TaPt (110) surface (space group P4/nmm, tetragonal), slab thickness = 14.2 Å | r2SCAN+D3(BJ) (remark: doubtful) | average DOS within approximately ±0.2 eV of the Fermi level: 0.602 states/eV per atom